Computed values

LaPtAs (#187), barium atom occupying a lanthanum lattice site, substituted fraction x = 1/12
functional: r²SCAN
substitution energy: 1.12 eV

ordered Ta0.5Nb0.5W (#216), zirconium atom occupying a niobium lattice site, substituted fraction x = 1/8
functional: HSE
substitution energy: 0.84 eV

Ru6GeSi5 (#47), cobalt atom occupying a ruthenium lattice site (14-fold site), substituted fraction x = 1/12
functional: GGA-PBEsol
substitution energy: 0.78 eV

MgCd7SSe7 (P3m1), Ga substituting for Cd (site 6 of 7), 1 in 21
functional: AM05
remark: doubtful: it includes the strain energy of another functional's geometry
substitution energy: 0.78 eV

CaHf4S8 (R-3m), W substituting for Hf (site 1 of 2), 1 in 8
functional: PET-OMat-S (machine-learned potential)
substitution energy: 3.61 eV

BaGa2Se4 (#66), sulfur atom occupying a selenium lattice site (site 1 of 2), substituted fraction x = 1/16
functional: r2SCAN+D3(BJ)
remark: doubtful: it includes the strain energy of another functional's geometry
substitution energy: -0.30 eV

LaScP (#139), magnesium atom occupying a scandium lattice site, substituted fraction x = 1/10
functional: HSE
substitution energy: 0.07 eV

Mn3Co8Si5 (#221), rhenium atom occupying a manganese lattice site, substituted fraction x = 1/6
functional: SevenNet-l3i5 (machine-learned potential)
substitution energy: 1.79 eV

Mo2GaC MAX phase (#194), niobium atom occupying a molybdenum lattice site, substituted fraction x = 1/16
functional: rMS-RPBEl
remark: doubtful: it includes the strain energy of another functional's geometry
substitution energy: -0.96 eV

BaMg2S3 (#71), tellurium atom occupying a sulfur lattice site (6-fold site), substituted fraction x = 1/27
functional: GGA-PBEsol
substitution energy: 1.40 eV

Sn3Ge5 (Pmm2), Al substituting for Sn (site 1 of 3), 1 in 12
functional: HSE
substitution energy: 0.03 eV

In2Ga3P2As3 (#8), germanium atom occupying an indium lattice site (next to 3 As and 1 P), substituted fraction x = 1/6
functional: r2SCAN+rVV10
remark: doubtful: it includes the strain energy of another functional's geometry
substitution energy: 1.15 eV